Calculated properties

O(2×1)/Mo(110) with threefold-hollow adsorption at θ_O = 0.5, surface Mo atom (bonded to O and 10 Mo, and to S of the adsorbate; 1.1 Å below the adsorbate-free surface's top heavy atom) beside intact adsorbed HexSH, surface coverage 0.89 nm⁻² by r2SCAN+rVV10 (remark: at best metastable, as a reacted form is lower) -> bond length Mo-O 2.08 Å, shortest bond length Mo-Mo 2.64 Å, longest bond length Mo-Mo 3.20 Å, bond length Mo-S (to the adsorbate) 2.43 Å